Simulation summary

regular Al–O bond, near-interface, Al₂O₃ on GaN(0001), 1.1 Å into the amorphous Al2O3 from interface 2, the N face, (000-1), of GaN against Al2O3, total charge 0, reaction: among the atoms of Al-O + HF, a step that breaks Al-O and O-H and forms Al-O and O-H by r²SCAN+rVV10 (remark: one path at one site in one model; a more direct path may be much lower; more than one step, with one saddle converged; not checked against measurements) -> energy of the transition state with respect to the neutral site plus free HF 2.04 eV